First-principles data

Within G0W0 from r²SCAN, ScCsP2S7 (space group C2, No. 5) (start: r²SCAN) is found to have a minimum direct gap from r²SCAN-based G₀W₀ of 4.07 eV and a difference between the direct and fundamental band gaps (G0W0 from r2SCAN) of 0.00 eV. Within G0W0 from r²SCAN, wurtzite MgTe (space group P63mc) (start: r²SCAN) is found to have a minimum direct gap from r²SCAN-based G₀W₀ of 4.07 eV and a difference between the direct and fundamental band gaps (G0W0 from r2SCAN) of 0.00 eV. In experiments on it, the band gap is 3.49 eV (β, wurtzite, direct).